Crystal & Space group & Case & Theory & Remark & Result \\
\hline
alpha-quartz SiO2 & P3221 & interstitial Na, charge 0, spin 1/2, about C1 symmetry & DD-PBE0 on HSE06 geometries & this charge is never the stable one & total spin-up minus spin-down population of the Na atoms 0.00 electrons; total spin-up minus spin-down population of the O atoms 0.40 electrons; total spin-up minus spin-down population of the Si atoms 0.60 electrons \\
amorphous indium gallium zinc oxide with an atomic ratio of In:Ga:Zn = 2:1:2 & - & Zn atom (bonded to 4 O; 2.43 Å from the defect) at interstitial H (charge -1; as a hydroxyl; nearest metals Zn at 2.4 Å, Zn at 2.4 Å, Zn at 2.6 Å, In at 2.9 Å and In at 3.0 Å) & r2SCAN & not checked against measurements; a learned potential made the glass; it may ionize in a larger cell; metals trap two of the electrons, and in HSE06 such forms are almost never as stable as charge +1; includes a lasting rearrangement of the glass; without the cell's charged background, about 0.2 eV higher per unit of positive charge; with the core hole its sign may differ & initial-state zinc 1s core-electron binding energy minus its mean value in the film without defects 0.15 eV; initial-state Zn 1s core-level binding energy shift relative to the same atom in the defect-free structure -0.33 eV \\
wurtzite GaN with 8.33% Gd on the cation sublattice & - & (0001) film under 0% biaxial strain, one quasirandom Ga44Gd4N48 supercell, lowest of the unconstrained polarization-reversal paths found, 48 f.u. reversed & LDA & not checked against measurements & energy barrier to polarisation reversal, ΔEb 100.8 meV per formula unit \\
slab model of the antipolar orthorhombic Pbca HfO2 (201) surface (free-standing, 8 cation layers) & - & indices based on a 10.0 × 5.2 × 5.0 Å unit cell, bare surfaces & r2SCAN+rVV10 & not checked against measurements & surface energy per unit area (mean of both faces) 1.99 J/m²; ΔE_tot w.r.t. the bulk P21/c phase 598.2 meV per cation; ΔE_bulk of the parent phase relative to the m-phase (P21/c) 24.0 meV per cation; magnitude of the vacuum potential step across the slab 0.00 eV \\
one Rh atom on free-standing monolayer h-BN with a single B vacancy, at 2% biaxial tension & - & - & r2SCAN+rVV10 & not checked against measurements; leaving the opening costs more & cross-layer diffusion barrier starting at the landing site 2.09 eV \\
gas-phase dissociation SiCl(NMe2)3⁺ → SiCl(NMe2)2 + NMe2⁺ & - & - & ωB97M-V//ωB97X-D3(BJ) & not checked against measurements; a ground state's spin is unsure; the ion is taken intact, though it has a lower isomer & energy of dissociation at 0 K 5.47 eV \\
amorphous Al2O3 with 7.2 OH/nm² & - & reaction Ru(tmm)(CO)3 → Ru(tmm)(CO)2* + CO (Ru(tmm)(CO)3 = tricarbonyl(trimethylenemethane)ruthenium), supercell area 1.11 nm², p_gas = 10 Pa & transition-state theory on optB88-vdW//r2SCAN+rVV10 & r2SCAN+rVV10 missed its lab check on sticking probabilities; a lower path may exist; one patch of a glass that a learned potential made; the slab has a lower form & log₁₀ of the net reaction rate per surface site (s⁻¹) at 150 °C, side reactions ignored -7.8; log₁₀ of the net reaction rate per surface site (s⁻¹) at 250 °C, side reactions ignored -6.4; log₁₀ of the net reaction rate per surface site (s⁻¹) at 350 °C, side reactions ignored -5.4; log₁₀ of the net reaction rate per surface site (s⁻¹) at 450 °C, side reactions ignored -4.6 \\
amorphous indium gallium zinc oxide with an atomic ratio of In:Ga:Zn = 1:1:2 & - & Ga atom (neighbours O at 1.83, 1.83 and 1.85 Å; nearest metal Zn at 2.88 Å; 1.82 Å from the defect) with the most spin in its sphere at an O vacancy (charge +1; the missing O was bonded to 1 In and 2 Ga; nearest metals Ga at 1.8 Å, Ga at 1.8 Å, In at 2.3 Å, Zn at 3.1 Å and Ga at 3.4 Å) & LAK on r2SCAN geometries & not checked against measurements; a learned potential made the glass; the isotropic part lacks core polarization; this form is never the stable one in HSE06 & ⁶⁹Ga isotropic hyperfine coupling constant 860 MHz; smallest-magnitude principal value of the ⁶⁹Ga hyperfine tensor 807 MHz; ⁶⁹Ga hyperfine coupling Ayy (intermediate-magnitude principal value) 810 MHz; largest-magnitude principal value of the ⁶⁹Ga hyperfine tensor 962 MHz \\
aqueous-phase reaction of F⁻/NH4⁺ with the low-k OSG model cluster Si(OH)3–CH3 that breaks the Si–C bond & - & 3 further explicit waters, etchant at 1 mol/L, its parts already together, an alternative to the lowest path found, dissociative path & DLPNO-CCSD(T)/CBS//B3LYP-D4 plus ωB97M-V/SMD solvation & this method missed its lab check; rough, as a constrained structure stands in for a saddle & ΔG‡(25 °C, largest rise from reactants or any earlier minimum) 207.9 kJ mol⁻¹ \\
amorphous-phase In2O3 & - & In atom (bonded to 6 O; 3.84 Å from the defect) at interstitial H (charge +1; as a hydroxyl; nearest metals In at 2.9 Å, In at 2.9 Å, In at 2.9 Å, In at 3.1 Å and In at 3.1 Å) & r2SCAN & such values missed their lab check, which had only other elements; a learned potential made the glass & ¹¹⁵In quadrupolar coupling constant C_Q 208 MHz; quadrupolar asymmetry 0.70 \\
the transition state of the gas-phase ligand exchange TaI5 + Al(C2H5)3 → Ta(C2H5)I4 + Al(C2H5)2I & - & singlet path & ωB97X-D3(BJ) & - & distance between the Ta and I atoms of the bond being broken 2.83 Å; Mayer bond order for the Ta-I bond being cleaved 0.86; distance between the Al and C atoms of the bond being broken 2.06 Å; Mayer bond order for the Al-C bond being cleaved 0.71; length of the developing tantalum–carbon bond 2.51 Å; Mayer bond order between the bond-forming Ta and C atoms 0.50 \\
dissociation of gaseous Hf(OH) into Hf and OH & - & - & CCSD(T)//ωB97X-D3(BJ) & not checked against measurements; an atom's spin-orbit lowering may be too small & BDE(0 K) 5.74 eV \\